Calculated properties

r2SCAN meta-GGA gives a Ga atom (neighbours O at 1.89, 1.91, 1.96, 1.98 and 2.13 Å; nearest metal Ga at 3.14 Å) in InGaZnO4 in the amorphous state (quenched structure 5, no defects) (remark: not checked against measurements; a learned potential made the glass) an initial-state Ga 1s binding energy relative to the average for gallium in the defect-free film of 0.43 eV.